Relaxed structures from a DFT study of these cases:
- an O vacancy with added F near the interface of SiO2 on the polar faces of GaN
- an O vacancy near the interface of SiO2 on the polar faces of GaN

They can include metastable forms and reference structures, such as a clean host or a free molecule. Learned potentials proposed many of the starting structures, and made any amorphous part.

A periodic cell (FGa79H6N75O72Si33, charge +1), relaxed in r2SCAN:
266
Lattice="11.4786 0 0 -0.4415 11.4701 0 0.483 -0.349 25.1699" pbc="T T T"
N 2.295 8.858 0.441
N 8.452 7.211 0.517
N 4.588 11.123 0.604
N 9.375 4.191 0.705
N 3.217 5.743 0.718
N 0.111 6.489 0.719
N 5.405 8.023 0.688
N 6.243 4.891 0.75
N 10.701 9.571 0.831
N 7.715 10.364 0.848
N 1.88 0.469 0.854
N 10.308 1.196 0.911
N 7.191 1.934 0.901
N 1.004 3.477 0.851
N 4.104 2.732 0.97
Ga 4.066 9.358 1.215
Ga 3.712 0.891 1.345
Ga 8.008 5.441 1.268
Ga 1.874 7.071 1.262
Ga 10.246 7.743 1.254
Ga 7.191 8.558 1.326
Ga 1.021 10.098 1.319
Ga 6.751 0.122 1.384
Ga 8.971 2.439 1.437
Ga 2.757 4.006 1.434
Ga 11.116 4.747 1.36
Ga 4.992 6.213 1.37
Ga 0.557 1.712 1.502
Ga 5.874 3.195 1.526
Ga 9.448 10.898 1.496
N 10.245 7.781 3.249
N 4.087 9.324 3.223
N 6.747 0.127 3.35
N 3.673 0.896 3.333
N 11.142 4.729 3.322
N 8.055 5.501 3.262
N 4.982 6.263 3.316
N 1.893 7.053 3.25
N 7.185 8.543 3.284
N 1.016 10.076 3.285
N 0.578 1.684 3.425
N 8.947 2.443 3.394
N 5.864 3.196 3.443
N 2.761 3.984 3.371
N 9.412 10.851 3.423
Ga 3.211 5.777 3.941
Ga 0.116 6.528 3.898
Ga 8.502 7.266 3.934
Ga 5.408 8.056 3.918
Ga 2.343 8.821 3.924
Ga 10.737 9.546 3.943
Ga 1.907 0.383 3.961
Ga 10.284 1.176 4.023
Ga 7.186 1.905 4.008
Ga 4.078 2.685 3.997
Ga 0.995 3.481 3.994
Ga 9.371 4.245 3.96
Ga 6.311 5.002 3.976
Ga 7.63 10.321 3.969
Ga 4.539 11.086 3.955
N 1.893 0.382 5.922
N 0.996 3.464 5.932
N 9.37 4.244 5.918
N 6.303 5.002 5.93
N 3.227 5.764 5.893
N 0.126 6.522 5.878
N 8.503 7.277 5.908
N 5.424 8.052 5.902
N 2.348 8.829 5.894
N 10.745 9.559 5.905
N 7.634 10.324 5.936
N 4.545 11.092 5.929
N 10.285 1.164 5.978
N 7.173 1.915 5.952
N 4.076 2.695 5.954
Ga 3.65 0.895 6.548
Ga 8.939 2.452 6.536
Ga 5.856 3.216 6.55
Ga 2.751 3.996 6.548
Ga 11.146 4.733 6.524
Ga 1.906 7.038 6.497
Ga 10.273 7.79 6.526
Ga 9.415 10.821 6.542
Ga 6.753 0.13 6.564
Ga 0.595 1.674 6.56
Ga 8.052 5.505 6.583
Ga 4.981 6.269 6.56
Ga 7.187 8.547 6.563
Ga 4.107 9.313 6.562
Ga 1.015 10.081 6.566
N 1.933 7.041 8.431
N 6.768 0.134 8.537
N 3.646 0.899 8.508
N 0.61 1.666 8.528
N 8.924 2.448 8.473
N 5.846 3.224 8.506
N 2.724 4.009 8.496
N 11.141 4.712 8.476
N 4.99 6.265 8.534
N 10.27 7.793 8.49
N 4.124 9.314 8.549
N 9.437 10.808 8.507
N 8.035 5.498 8.56
N 7.201 8.553 8.555
N 1.017 10.088 8.553
Ga 10.274 1.173 9.015
Ga 0.167 6.514 8.994
Ga 7.166 1.949 9.127
Ga 4.051 2.725 9.061
Ga 9.379 4.212 9.129
Ga 2.331 8.789 9.136
Ga 4.544 11.13 9.119
Ga 1.912 0.391 9.215
Ga 0.983 3.462 9.171
Ga 6.264 4.978 9.233
Ga 3.216 5.768 9.174
Ga 8.528 7.267 9.165
Ga 5.445 8.02 9.171
Ga 10.752 9.537 9.201
Ga 7.68 10.347 9.152
N 10.244 1.181 10.904
N 3.991 2.756 10.949
N 0.235 6.514 10.863
N 7.131 1.951 11.086
N 9.363 4.198 11.078
N 3.235 5.767 11.103
N 2.372 8.793 11.092
N 4.538 11.15 11.112
N 0.912 3.438 11.204
N 8.525 7.258 11.178
N 5.475 8.048 11.234
N 10.796 9.477 11.249
N 7.749 10.364 11.152
N 1.934 0.4 11.288
N 6.218 4.951 11.255
Ga 4.115 9.346 11.478
Ga 11.113 4.841 11.604
Ga 6.788 0.168 11.692
Ga 3.746 1.049 11.741
Ga 0.46 1.591 11.665
Ga 8.928 2.409 11.671
Ga 5.72 3.116 11.727
Ga 10.376 7.59 11.672
Ga 7.261 8.594 11.669
Ga 9.569 10.908 11.687
Ga 2.727 4 11.793
Ga 8.018 5.427 11.77
Ga 1.9 6.993 11.791
Ga 1.099 10.03 11.921
Ga 4.912 6.247 11.972
O 10.628 6.053 13.053
O 10.935 0.276 13.21
O 4.897 2.036 13.211
H 2.747 3.945 13.318
H 1.685 6.928 13.299
O 8.905 1.948 13.432
O 6.174 11.238 13.429
O 8.171 5.349 13.562
O 1.459 9.76 13.667
O 4.832 6.408 13.794
F 7.365 9.004 13.796
Si 9.601 5.592 14.243
Si 9.833 0.93 14.26
Si 7.027 10.485 14.52
Si 4.953 2.44 14.812
O 8.484 11.124 14.788
O 6.058 3.647 14.871
O 10.123 4.246 14.944
O 3.184 8.095 14.905
Si 2.371 9.493 14.953
O 3.515 10.665 14.977
Si 3.947 6.685 15.126
O 3.501 2.918 15.329
O 2.837 5.495 15.311
O 9.625 6.841 15.275
O 10.591 1.69 15.459
O 5.429 1.209 15.744
O 0.976 3.533 15.67
O 6.051 10.26 15.769
Si 10.892 3.222 15.931
Si 2.492 4.038 15.932
O 7.388 5.837 16.036
Si 4.667 11.112 16.024
Si 6.779 4.314 16.169
O 1.522 9.55 16.31
O 4.803 6.798 16.538
Si 8.531 6.941 16.455
O 8.185 8.525 16.638
O 7.899 3.282 16.699
O 10.493 9.874 16.865
O 5.621 4.448 17.299
O 10.345 3.361 17.463
O 2.623 4.122 17.515
Si 0.488 9.595 17.526
Si 9.017 9.645 17.501
O 4.168 10.832 17.521
O 8.1 10.968 17.675
Si 5.273 5.941 17.861
O 9.129 6.481 17.88
Si 8.817 3.2 18.046
O 0.509 8.174 18.32
O 0.911 10.804 18.535
O 6.61 6.436 18.682
O 8.577 1.813 18.819
Si 2.743 4.873 18.925
O 4.061 5.827 18.915
Si 8.004 0.314 18.992
O 9.355 9.183 19.018
Si 4.862 -0.165 19.058
O 6.412 0.273 19.125
O 8.352 4.364 19.081
Si 8.14 5.974 19.072
O 1.454 5.809 19.2
O 3.99 1.175 19.318
Si 0.987 7.304 19.608
O 2.896 3.667 19.966
O 4.027 10.049 20.025
Si 1.188 -0.134 20.069
O 2.268 8.05 20.25
O 1.63 1.409 20.292
Si 3.108 2.112 20.316
O 8.137 11.074 20.336
Si 9.421 10.098 20.368
O 8.601 6.617 20.468
O 10.685 11.096 20.476
O 11.232 7.134 20.663
Si 2.865 9.379 20.955
O 1.676 10.471 21.061
Si 9.771 7.362 21.312
O 9.473 8.948 21.485
O 3.931 2.207 21.7
O 5.35 0.05 22.323
O 3.244 8.94 22.478
Si 4.825 1.48 22.815
O 9.663 6.751 22.833
O 5.731 8.961 23.402
O 4.922 4.477 23.503
O 11.062 4.584 23.542
O 1.121 7.644 23.507
O 6.04 2.239 23.585
O 9.771 2.225 23.623
O 8.363 4.418 23.636
O 2.325 5.039 23.562
O 1.119 1.191 23.732
O 6.971 6.562 23.656
O 7.786 -0.246 23.804
O 4.271 6.915 23.802
O 8.318 8.634 23.837
Si 2.284 8.701 23.785
Ga 5.598 10.702 23.769
O 9.911 10.651 23.827
Ga 0.76 5.895 23.924
Si 8.525 7.048 23.946
O 1.626 10.196 23.881
O 3.702 1.016 23.961
Si 9.789 3.766 24.047
Ga 6.603 4.008 23.967
Ga 10.853 0.893 24.103
Si 3.775 5.384 24.088
Si 5.732 7.562 24.084
Si 8.443 10.17 24.245
Si 2.305 0.275 24.262
H 7.645 1.554 25.044
H 1.496 3.073 24.997
H 11.13 9.344 24.984
H 4.673 2.409 25.125

A periodic cell (FGa79H6N75O72Si33, net moment 1 μB), relaxed in r2SCAN:
266
Lattice="11.4786 0 0 -0.4415 11.4701 0 0.483 -0.349 25.1699" pbc="T T T"
N 2.296 8.854 0.427
N 8.454 7.207 0.507
N 4.59 11.119 0.591
N 9.377 4.187 0.691
N 6.246 4.886 0.737
N 3.219 5.738 0.704
N 0.113 6.484 0.707
N 5.407 8.019 0.675
N 1.881 0.465 0.841
N 1.006 3.472 0.839
N 10.703 9.567 0.818
N 7.717 10.361 0.835
N 10.31 1.192 0.898
N 7.193 1.93 0.888
N 4.107 2.728 0.957
Ga 10.249 7.739 1.25
Ga 4.068 9.354 1.209
Ga 3.713 0.888 1.34
Ga 8.011 5.436 1.264
Ga 1.876 7.065 1.256
Ga 7.194 8.555 1.32
Ga 1.022 10.094 1.313
Ga 6.753 0.118 1.378
Ga 8.973 2.435 1.431
Ga 2.759 4.001 1.427
Ga 11.118 4.742 1.355
Ga 4.994 6.208 1.361
Ga 0.559 1.709 1.496
Ga 5.877 3.19 1.518
Ga 9.45 10.893 1.489
N 1.895 7.046 3.235
N 10.248 7.776 3.238
N 4.089 9.319 3.206
N 6.751 0.122 3.336
N 3.676 0.891 3.319
N 11.144 4.723 3.311
N 8.057 5.496 3.251
N 4.985 6.257 3.301
N 7.189 8.538 3.271
N 1.018 10.071 3.271
N 0.58 1.678 3.414
N 8.95 2.437 3.382
N 5.867 3.191 3.43
N 2.764 3.978 3.358
N 9.415 10.846 3.411
Ga 3.214 5.771 3.937
Ga 0.119 6.522 3.896
Ga 8.504 7.261 3.931
Ga 5.412 8.05 3.912
Ga 2.346 8.815 3.917
Ga 10.74 9.541 3.941
Ga 4.542 11.08 3.949
Ga 1.911 0.377 3.958
Ga 10.286 1.17 4.02
Ga 7.189 1.9 4.005
Ga 4.081 2.679 3.993
Ga 0.998 3.475 3.991
Ga 9.374 4.239 3.957
Ga 6.313 4.997 3.972
Ga 7.633 10.316 3.966
N 1.897 0.375 5.91
N 7.176 1.909 5.941
N 4.079 2.687 5.942
N 0.999 3.457 5.922
N 9.373 4.238 5.908
N 6.306 4.996 5.918
N 3.23 5.758 5.881
N 0.131 6.516 5.867
N 8.506 7.271 5.897
N 5.429 8.044 5.881
N 2.351 8.822 5.873
N 10.749 9.552 5.893
N 7.637 10.317 5.923
N 4.548 11.086 5.908
N 10.288 1.157 5.966
Ga 8.942 2.445 6.535
Ga 5.859 3.211 6.549
Ga 2.755 3.99 6.546
Ga 11.151 4.727 6.523
Ga 1.913 7.035 6.499
Ga 10.277 7.784 6.524
Ga 9.418 10.813 6.54
Ga 6.753 0.121 6.565
Ga 3.656 0.884 6.551
Ga 0.599 1.665 6.559
Ga 8.054 5.499 6.581
Ga 4.984 6.267 6.561
Ga 7.185 8.541 6.565
Ga 4.112 9.306 6.556
Ga 1.023 10.071 6.567
N 1.941 7.038 8.423
N 6.769 0.124 8.523
N 3.653 0.884 8.498
N 0.612 1.658 8.519
N 8.929 2.441 8.465
N 5.85 3.219 8.496
N 2.728 3.998 8.486
N 11.146 4.707 8.468
N 4.993 6.262 8.52
N 10.275 7.786 8.48
N 7.199 8.546 8.54
N 4.13 9.303 8.506
N 1.027 10.076 8.539
N 9.443 10.8 8.497
N 8.038 5.491 8.55
Ga 10.277 1.164 9.014
Ga 0.179 6.512 8.992
Ga 7.166 1.937 9.123
Ga 4.055 2.71 9.056
Ga 9.382 4.207 9.127
Ga 7.68 10.338 9.143
Ga 4.542 11.089 9.147
Ga 1.918 0.376 9.209
Ga 0.988 3.454 9.168
Ga 6.262 4.978 9.233
Ga 3.222 5.763 9.169
Ga 8.527 7.263 9.159
Ga 5.427 8.028 9.204
Ga 2.366 8.79 9.166
Ga 10.766 9.53 9.197
N 10.246 1.17 10.9
N 3.991 2.747 10.941
N 0.24 6.503 10.859
N 7.142 1.948 11.074
N 9.369 4.192 11.072
N 3.241 5.753 11.093
N 2.394 8.786 11.078
N 7.75 10.352 11.14
N 4.546 11.133 11.089
N 0.915 3.427 11.194
N 8.54 7.248 11.168
N 5.482 8.024 11.19
N 10.801 9.473 11.237
N 1.934 0.387 11.273
N 6.222 4.94 11.25
Ga 11.12 4.835 11.599
Ga 7.242 8.576 11.629
Ga 6.769 0.152 11.661
Ga 3.763 1.016 11.697
Ga 0.468 1.576 11.652
Ga 8.93 2.401 11.666
Ga 5.723 3.105 11.718
Ga 10.385 7.589 11.655
Ga 9.569 10.894 11.682
Ga 2.734 3.995 11.786
Ga 8.021 5.423 11.76
Ga 1.921 7.011 11.772
Ga 4.117 9.338 11.88
Ga 1.131 9.999 11.903
Ga 4.921 6.269 11.951
O 10.641 6.035 13.057
O 10.927 0.265 13.21
O 4.901 2.06 13.208
H 2.728 3.937 13.311
H 1.701 6.902 13.281
O 6.689 -0.094 13.433
O 8.949 1.992 13.441
O 8.175 5.347 13.557
O 1.405 9.74 13.678
O 4.812 6.409 13.788
F 7.364 9.062 13.781
Si 9.604 5.592 14.239
Si 9.845 0.94 14.26
Si 7.032 10.536 14.502
Si 4.953 2.446 14.803
O 8.492 11.153 14.825
O 6.06 3.65 14.885
Si 2.35 9.493 14.944
O 10.112 4.262 14.983
O 3.155 8.091 14.97
O 3.472 10.685 15
Si 3.941 6.69 15.123
O 3.501 2.922 15.326
O 2.834 5.498 15.326
O 9.616 6.852 15.265
O 10.611 1.694 15.464
O 5.413 1.218 15.749
O 0.975 3.544 15.685
O 6.037 10.276 15.733
Si 10.894 3.225 15.94
Si 2.496 4.039 15.931
O 7.394 5.825 16.046
Si 4.654 11.118 16.011
Si 6.783 4.304 16.181
O 1.495 9.566 16.306
O 4.813 6.784 16.535
Si 8.531 6.939 16.451
O 8.171 8.519 16.649
O 7.901 3.269 16.713
O 10.469 9.888 16.879
O 5.634 4.439 17.321
O 10.351 3.348 17.48
O 2.637 4.109 17.518
Si 0.471 9.606 17.52
Si 8.993 9.646 17.506
O 4.192 10.829 17.523
O 8.065 10.961 17.693
Si 5.278 5.936 17.86
O 9.134 6.479 17.877
Si 8.821 3.193 18.055
O 0.494 8.187 18.323
O 0.899 10.814 18.534
O 6.613 6.436 18.688
O 8.58 1.81 18.84
Si 2.746 4.874 18.919
O 4.067 5.824 18.919
Si 7.992 0.316 19.011
O 9.335 9.182 19.024
Si 4.857 -0.157 19.055
O 8.358 4.363 19.087
Si 8.144 5.973 19.068
O 6.401 0.297 19.161
O 1.456 5.816 19.18
O 3.97 1.178 19.302
Si 0.986 7.307 19.596
O 2.881 3.673 19.973
O 4.018 10.059 20.024
Si 1.178 -0.131 20.068
O 2.267 8.05 20.24
O 1.623 1.41 20.301
Si 3.1 2.115 20.31
Si 9.415 10.097 20.371
O 8.128 11.07 20.353
O 8.606 6.617 20.465
O 10.675 11.1 20.475
O 11.237 7.125 20.659
Si 2.859 9.381 20.949
O 1.663 10.466 21.058
Si 9.777 7.358 21.308
O 9.486 8.945 21.485
O 3.939 2.204 21.685
O 5.35 0.043 22.317
O 3.241 8.937 22.47
Si 4.827 1.475 22.804
O 9.668 6.747 22.828
O 5.734 8.956 23.388
O 4.924 4.471 23.49
O 11.065 4.58 23.528
O 2.328 5.039 23.546
O 1.121 7.641 23.496
O 6.044 2.235 23.571
O 9.776 2.222 23.606
O 8.364 4.409 23.619
O 6.975 6.559 23.645
O 1.12 1.187 23.717
O 7.787 -0.252 23.788
O 4.276 6.909 23.788
O 8.32 8.632 23.824
Si 2.283 8.698 23.778
O 9.911 10.649 23.812
Ga 5.599 10.697 23.765
O 3.699 1.017 23.947
Ga 0.761 5.891 23.917
Si 8.528 7.046 23.94
O 1.626 10.194 23.868
Si 9.791 3.762 24.036
Ga 6.605 4.003 23.96
Ga 10.855 0.89 24.096
Si 3.778 5.38 24.077
Si 5.736 7.558 24.074
Si 8.445 10.167 24.235
Si 2.305 0.272 24.252
H 7.648 1.55 25.031
H 1.498 3.068 24.985
H 11.131 9.338 24.972
H 4.674 2.405 25.112

A periodic cell (FGa79H6N75O72Si33, net moment 1 μB), relaxed in r2SCAN:
266
Lattice="11.4786 0 0 -0.4415 11.4701 0 0.483 -0.349 25.1699" pbc="T T T"
N 2.301 8.861 0.429
N 8.46 7.215 0.511
N 4.597 11.128 0.592
N 9.384 4.193 0.694
N 6.253 4.894 0.737
N 3.227 5.746 0.706
N 0.119 6.49 0.711
N 5.414 8.028 0.676
N 1.889 0.473 0.845
N 1.014 3.48 0.842
N 10.71 9.575 0.821
N 7.724 10.37 0.837
N 10.319 1.199 0.9
N 7.202 1.938 0.888
N 4.116 2.736 0.96
Ga 4.075 9.363 1.208
Ga 3.722 0.896 1.341
Ga 8.019 5.443 1.265
Ga 1.883 7.073 1.256
Ga 10.257 7.746 1.251
Ga 7.201 8.564 1.321
Ga 1.029 10.101 1.316
Ga 6.761 0.127 1.379
Ga 8.982 2.442 1.433
Ga 2.768 4.008 1.429
Ga 11.126 4.749 1.358
Ga 5.003 6.217 1.361
Ga 0.567 1.716 1.499
Ga 5.887 3.198 1.518
Ga 9.457 10.901 1.491
N 1.906 7.056 3.235
N 10.259 7.785 3.239
N 4.101 9.328 3.206
N 6.763 0.131 3.338
N 3.687 0.9 3.32
N 11.155 4.731 3.315
N 8.069 5.504 3.252
N 4.998 6.266 3.3
N 7.2 8.547 3.272
N 1.028 10.081 3.274
N 0.591 1.688 3.417
N 8.962 2.445 3.384
N 5.881 3.199 3.43
N 2.776 3.987 3.361
N 9.426 10.856 3.413
Ga 3.227 5.782 3.935
Ga 0.131 6.532 3.894
Ga 8.515 7.27 3.932
Ga 5.424 8.059 3.912
Ga 2.358 8.824 3.917
Ga 10.751 9.55 3.942
Ga 4.554 11.089 3.949
Ga 1.923 0.387 3.96
Ga 10.298 1.179 4.023
Ga 7.202 1.908 4.008
Ga 4.096 2.687 3.991
Ga 1.01 3.483 3.993
Ga 9.384 4.247 3.96
Ga 6.325 5.006 3.973
Ga 7.645 10.325 3.969
N 1.912 0.387 5.913
N 7.196 1.918 5.945
N 4.099 2.697 5.94
N 1.015 3.467 5.926
N 9.386 4.244 5.912
N 6.322 5.006 5.92
N 3.247 5.772 5.877
N 0.145 6.529 5.864
N 8.52 7.279 5.898
N 5.445 8.055 5.88
N 2.366 8.832 5.872
N 10.762 9.564 5.895
N 7.654 10.327 5.926
N 4.565 11.095 5.907
N 10.305 1.167 5.971
Ga 3.675 0.894 6.545
Ga 8.96 2.452 6.545
Ga 2.777 4.002 6.535
Ga 11.163 4.742 6.518
Ga 1.927 7.046 6.496
Ga 10.29 7.795 6.524
Ga 9.433 10.825 6.547
Ga 6.769 0.13 6.568
Ga 0.613 1.675 6.564
Ga 5.878 3.22 6.551
Ga 8.07 5.508 6.586
Ga 5.002 6.279 6.56
Ga 7.201 8.55 6.567
Ga 4.128 9.315 6.556
Ga 1.038 10.08 6.564
N 1.957 7.05 8.42
N 6.788 0.134 8.524
N 3.677 0.897 8.492
N 0.631 1.673 8.533
N 8.953 2.444 8.48
N 5.874 3.228 8.499
N 2.76 4.016 8.473
N 11.158 4.726 8.461
N 5.015 6.275 8.518
N 10.289 7.798 8.477
N 7.217 8.555 8.541
N 4.148 9.313 8.506
N 1.044 10.085 8.533
N 9.46 10.816 8.505
N 8.059 5.498 8.557
Ga 10.295 1.168 9.041
Ga 0.193 6.53 8.992
Ga 7.186 1.943 9.134
Ga 4.079 2.722 9.052
Ga 1.017 3.492 9.13
Ga 9.401 4.212 9.136
Ga 7.696 10.346 9.15
Ga 4.563 11.099 9.147
Ga 1.95 0.378 9.191
Ga 6.28 4.989 9.235
Ga 3.245 5.781 9.162
Ga 8.544 7.273 9.162
Ga 5.445 8.04 9.209
Ga 2.384 8.8 9.165
Ga 10.781 9.541 9.199
N 10.295 1.172 10.949
N 4.016 2.76 10.936
N 0.254 6.52 10.859
N 7.169 1.951 11.086
N 0.958 3.486 11.146
N 9.392 4.189 11.084
N 3.266 5.777 11.084
N 2.406 8.803 11.076
N 7.763 10.36 11.137
N 4.564 11.144 11.083
N 8.555 7.257 11.173
N 5.497 8.038 11.197
N 10.815 9.479 11.214
N 1.965 0.4 11.273
N 6.24 4.951 11.253
Ga 0.551 1.653 11.504
Ga 11.137 4.856 11.598
Ga 7.257 8.587 11.637
Ga 6.787 0.154 11.672
Ga 3.797 1.031 11.709
Ga 8.957 2.398 11.703
Ga 5.748 3.113 11.717
Ga 10.401 7.606 11.655
Ga 9.574 10.878 11.725
Ga 2.771 4.023 11.773
Ga 8.04 5.429 11.761
Ga 1.939 7.027 11.769
Ga 4.128 9.355 11.883
Ga 1.128 10.007 11.898
Ga 4.939 6.285 11.957
O 10.656 6.033 13.066
O 4.9 2.046 13.2
O 10.749 0.019 13.328
H 2.737 3.949 13.297
H 1.723 6.891 13.275
O 6.644 -0.145 13.432
O 8.919 1.935 13.458
O 8.186 5.342 13.556
O 1.372 9.697 13.666
O 4.798 6.41 13.794
F 7.371 9.062 13.803
Si 9.615 5.576 14.242
Si 9.765 0.862 14.314
Si 6.958 10.508 14.543
Si 4.942 2.427 14.8
O 6.053 3.626 14.881
Si 2.303 9.474 14.945
O 10.108 4.232 14.969
O 3.139 8.089 14.988
O 3.388 10.698 15.011
O 8.338 11.196 14.992
Si 3.923 6.683 15.13
O 3.49 2.913 15.313
O 2.817 5.486 15.327
O 9.618 6.826 15.281
O 10.603 1.656 15.451
O 5.389 1.19 15.741
O 0.964 3.517 15.681
O 5.924 10.203 15.729
Si 10.881 3.185 15.927
Si 2.481 4.023 15.927
O 7.383 5.801 16.045
Si 4.583 11.101 16.017
Si 6.772 4.282 16.18
O 1.435 9.536 16.299
O 4.796 6.765 16.543
Si 8.518 6.915 16.453
O 8.142 8.492 16.647
O 7.885 3.244 16.713
O 10.42 9.892 16.895
O 5.618 4.416 17.315
O 10.336 3.313 17.468
O 2.627 4.086 17.515
Si 0.426 9.602 17.523
Si 8.943 9.628 17.511
O 4.134 10.835 17.535
O 7.993 10.921 17.717
Si 5.262 5.911 17.863
O 9.118 6.461 17.883
Si 8.81 3.164 18.052
O 0.455 8.188 18.335
O 0.872 10.812 18.529
O 6.598 6.404 18.693
O 8.561 1.782 18.839
Si 2.721 4.858 18.914
O 4.051 5.794 18.923
Si 7.95 0.298 19.027
O 9.288 9.158 19.028
Si 4.816 -0.153 19.064
O 8.352 4.337 19.085
Si 8.132 5.946 19.071
O 6.358 0.302 19.177
O 1.434 5.81 19.155
O 3.931 1.181 19.31
Si 0.965 7.296 19.591
O 2.828 3.664 19.98
O 3.983 10.061 20.031
Si 1.144 -0.147 20.068
O 2.254 8.029 20.234
O 1.592 1.389 20.326
Si 3.063 2.11 20.324
Si 9.378 10.079 20.37
O 8.088 11.05 20.367
O 8.595 6.589 20.47
O 10.636 11.087 20.461
O 11.225 7.106 20.664
Si 2.829 9.365 20.945
O 1.616 10.431 21.054
Si 9.764 7.342 21.307
O 9.468 8.928 21.485
O 3.919 2.207 21.69
O 5.344 0.052 22.318
O 3.229 8.929 22.463
Si 4.823 1.485 22.802
O 9.665 6.743 22.833
O 5.731 8.966 23.388
O 4.927 4.479 23.492
O 11.071 4.583 23.53
O 2.332 5.05 23.549
O 1.112 7.651 23.508
O 6.045 2.244 23.561
O 9.781 2.226 23.61
O 8.369 4.413 23.623
O 6.977 6.566 23.648
O 1.126 1.194 23.722
O 7.792 -0.246 23.788
O 4.28 6.917 23.791
O 8.321 8.637 23.83
Si 2.282 8.703 23.78
Ga 5.602 10.707 23.762
O 9.916 10.654 23.812
Ga 0.763 5.898 23.92
Si 8.53 7.052 23.944
O 1.636 10.204 23.871
O 3.704 1.029 23.955
Si 9.796 3.767 24.038
Ga 6.609 4.01 23.958
Ga 10.861 0.895 24.097
Si 3.782 5.389 24.079
Si 5.739 7.567 24.075
Si 8.45 10.174 24.236
Si 2.312 0.281 24.257
H 7.659 1.557 25.032
H 1.505 3.075 24.988
H 11.138 9.346 24.974
H 4.682 2.412 25.115
